| formula | symmetry | method | remark | density of states within about 0.4 eV of the Fermi level [states/eV per atom] | spin polarisation near the Fermi level [%] | largest spin moment on one atom [μB] | energy of mixing from RhCoAl2 and IrCoAl2 in the P4/mmm structure [meV/atom] |
|---|---|---|---|---|---|---|---|
| IrRh3Co4Al8 | P4/mmm | r²SCAN | doubtful | 0.232 | 29.85 | 0.901 | 2.324 |